formula, symmetry, system, functional, remark, result
VCu, Pm-3m, -, HSE12, doubtful: the cell is unstable against strain in DFT, bulk modulus K 171 GPa
CrTaF6, P4/mmm, P4/mmm order with 33% unlike pairs, r2SCAN meta-GGA, -, net magnetic moment μ 0.25 μB/atom